Computed values

Task: estimate the PBE result for Cs2AgGaCl6 (P-3m1) (remark: without LO-TO splitting).
Answer: highest Γ-point phonon frequency 259 cm-1

Q: What does r²SCAN give for antiperovskite Mn3GaC (Pm-3m)?
A: The net spin moment is 1.94 Bohr magnetons per atom.
When it is measured, the saturation moment per atom is 0.852 μB (cubic perovskite, ferromagnetic cubic phase).

Task: estimate the r2SCAN+rVV10 result for the (110) surface of CoRu (P4/mmm) (10.8 Å thick film) (remark: doubtful).
Answer: E_vac − EF 4.70 eV

Q: What does revTPSS give for Yb4S3O (Pm-3m)?
A: The hole effective mass mh* harmonically averaged over directions is 0.565 m_e.

Task: estimate the PBEsol result for Pt3Al (I4/mcm).
Answer: lattice parameter along the a axis 5.455 Å and unit-cell parameter c 7.822 Å

Q: What does PBEsol give for the (010) surface of Ge5STe4 (Cm) (8.2 Å film) (remark: doubtful)?
A: The calculated Eg (direct) is 0.638 eV.

Task: estimate the BLYP result for the (100) surface of LiSc (P4/nmm) (9.6 Å thick film).
Answer: E_vac − EF 1.96 eV

Q: What does BLYP give for the (101) surface of LaMn2Si2 (I4/mmm) (7.4 Å thick film)?
A: The D(E) averaged from about 0.2 eV below to about 0.2 eV above EF is 0.898 states/eV per atom, the degree of spin polarisation around EF is -7.84 % and the largest local magnetic moment (spin contribution) is 2.522 Bohr magnetons.

Q: What does PBE give for cesium replacing barium (Cs(Ba)) in ordered Ba0.5Sr0.5O (P4/mmm) (1 in every 8 substituted)?
A: The lattice parameter along the a axis is 3.853 Å, the unit-cell parameter c is 5.448 Å, the mean dopant–neighbour distance over the 6 closest atoms is 2.858 Å and the relative change in mean atomic volume is 0.817 %.

Q: What does PBE+D3(BJ) give for a neutral sulfur-site vacancy (V(S)) in 2H-moly disulfide (P63/mmc) (in the molybdenum-rich limit, using a cell of 24 atoms)?
A: The defect formation enthalpy ΔHf is 1.80 eV.

Q: What does rigid-ion Morse (force field) give for zinc tin trioxide (ZnSnO3) (C2/m) (remark: without LO-TO splitting)?
A: The highest Γ-point phonon frequency is 786 cm-1.

Task: estimate the PBEsol result for a (11-20) film of Sb (about 11 Å thick, with Bi for the outermost Sb).
Answer: mean NN distance 2.913 Å, thickness d from the bottommost to the topmost atom 8.531 Å and nearest-neighbour separation between a substitutional atom and the host film 3.024 Å

Task: estimate the optB88-vdW result for the (111) surface of delta-TiH2 (Fm-3m) (23.0 Å film) (remark: doubtful: it includes the strain energy of another functional's geometry).
Answer: surface energy γ 1.49 J/m²

Task: estimate the r²SCAN result for lanthanum yttriate (LaYO3) (R32).
Answer: enthalpy of formation -3.72 eV/atom

Q: What does PBEsol give for the (100) surface of theta-aluminum(III) oxide (11.6 Å thick film)?
A: The E_vac − E_CBM is 2.48 eV.
In experiments on Al2O3 (phase not stated), the electron affinity is 1.92 eV.

Task: estimate the HSE06@PBE result for a neutral selenium-site vacancy (V(Se)) (site 2 of 3) in In2Ga2SSe3 (P3m1) (32-site supercell).
Answer: calculated maximum gap around the Fermi energy 0.710 eV and calculated HOMO-LUMO gap 0.710 eV

Q: What does PET-OMat-S (machine-learned potential) give for CsGeBrCl2 (Cm)?
A: The vt (polycrystal) is 1.245 km/s and the elastic-constant Debye temperature TD is 125.0 K.

Q: What does PBE give for Ti5Nb2C3N4 (R3m)?
A: The lattice parameter along the a axis is 3.060 Å and the unit-cell parameter c is 52.79 Å.

Q: What does PET-MAD-S 1.6 (machine-learned potential) give for boron replacing silicon (B(Si)) (site 4 of 6) in GeSi11 (P1) (1 in every 33 substituted)?
A: The energy of substitution is 0.44 eV.

Q: What does PBEsol give for mercury replacing gallium (Hg(Ga)) (site 5 of 5) in GaVC2 (P1) (1 in every 10 substituted)?
A: The lattice parameter along the a axis is 3.283 Å, the unit-cell parameter c is 13.23 Å, the mean dopant–neighbour distance over the 4 closest atoms is 2.249 Å and the relative change in mean atomic volume is 1.451 %.

Task: estimate the HSE06@PBE result for the (001) surface of ordered Ge0.5Si0.5O2 (P21/c) (9.4 Å thick film).
Answer: calculated Eg (direct) 4.495 eV

Task: estimate the r2SCAN+D3(BJ) result for lead replacing gallium (Pb(Ga)) in InGaSeTe (R3m) (25% Pb substitution).
Answer: lattice parameter along the a axis 4.128 Å, mean dopant–neighbour distance over the 4 closest atoms 2.878 Å and relative change in mean atomic volume 5.072 %

Q: What does PBE give for zirconium replacing strontium (Zr(Sr)) in C15 SrPt2 (1 in every 8 substituted)?
A: The lattice parameter along the a axis is 7.834 Å, the mean dopant–neighbour distance over the 16 closest atoms is 3.221 Å and the relative change in mean atomic volume is -1.703 %.

Task: estimate the PBE result for TiMoGe2 (P-6m2).
Answer: softest optical mode frequency at q = 0 (negative if unstable) 115.8 cm-1